compound & symmetry & functional & result \\
\hline
Rh$_{3}$YP & I4mm, no. 107 & DFT-r2SCAN & nearest neighbours (Rh–P) 2.19 Å; nearest neighbours (Y–Rh) 2.92 Å \\
Ba6PdPtAg2 & P21/c & DFT-r2SCAN & states at the Fermi level per eV per atom of its element (Ba 5d) 0.66; states at the Fermi level per eV per atom of its element (Pd 4d) 0.049; states at the Fermi level per eV per atom of its element (Pt 5d) 0.059; states at the Fermi level per eV per atom of its element (Ag 4d) 0.016 \\
CsNa2CuO2 & Pnnm & DFT-r2SCAN & electron density of states mass 0.75 m_e; effective density of conduction states at 300 K 1.6e+19 per cm³; distance to the next conduction band 1.20 eV; hole mass 12 m_e; hole density of states mass 14 m_e; effective density of valence states at 300 K 1.4e+21 per cm³ \\
NbPdNiTe$_{3}$ & P2$_{1}$/m, no. 11 & r2SCAN+rVV10 & unscreened plasma energy of free electrons 2.12 eV; least unscreened plasma energy over polarisations 0.90 eV; lowest plasmon 17.22 eV; sunlight absorbed by an opaque piece 56 %; daylight through a 10 nm film 30 %; width of hyperbolic range 0.08 eV \\
Sc$_{2}$GeAs & Cmcm, no. 63 & DFT-r2SCAN & mean Bader charge (Sc) 1.58 e; mean Bader charge (Ge) -1.39 e; mean Bader charge (As) -1.77 e \\
Ti$_{8}$ON$_{7}$ & Fm-3m, no. 225 & DFT-r2SCAN & calculated band gap 0.0 eV \\
YScCTe & P-3m1 & DFT-r2SCAN & plasma frequency 2.04 eV; rms Fermi velocity 4.99 ×10⁵ m/s; resistivity times mean free path 62.7 ×10⁻¹⁶ Ω m²; lowest plasma frequency 0.88 eV; highest plasma frequency 2.42 eV; resistivity times mean free path along best axis 44.8 ×10⁻¹⁶ Ω m² \\
Al$_{2}$Rh$_{4}$NiFe & P4/mmm, no. 123 & DFT-r2SCAN & volume 13 Å³ per atom \\
NiPdSe4 & P2/m & r2SCAN+rVV10 & mean Bader charge (Ni) 0.49 e; mean Bader charge (Pd) 0.27 e; mean Bader charge (Se) -0.19 e \\
La$_{6}$Ge$_{3}$N$_{2}$ & I4/mmm, no. 139 & DFT-r2SCAN & field gradient Vzz (N) -0.19 ×10²¹ V/m²; field gradient's asymmetry (N) 0.00; quadrupole coupling size (N) 0.094 MHz; highest NQR line (N) 0.070 MHz \\
Mn3Ga2Cr12Se24 & I-4m2 & DFT-r2SCAN & volume 22 Å³ per atom \\
Cu3Ag & P4/nmm & DFT-r2SCAN & nearest neighbours (Cu–Cu) 2.48 Å; nearest neighbours (Cu–Ag) 2.72 Å \\
GeN$_{2}$Br$_{2}$ & C2/m, no. 12 & r2SCAN+SOC & r2SCAN gap with the coupling 2.64 eV \\
Ce5Ta2O12 & C2/m & DFT-HSE06 & calculated band gap 1.5 eV \\
C$_{12}$H$_{14}$Cl$_{4}$N$_{4}$O$_{2}$Pt & P-1, no. 2 & r2SCAN+rVV10 & calculated least direct gap with spin-orbit coupling 1.51 eV \\
AgF₈HgNa₂ & No. 2 & r2SCAN shifted to the HSE06 gap & refractive index at long wavelengths 1.73; electronic permittivity 3.00; refractive index at 589 nm 1.81; birefringence at long wavelengths 0.446; birefringence at 589 nm 0.537; onset of direct absorption at 1 per μm 2.94 eV \\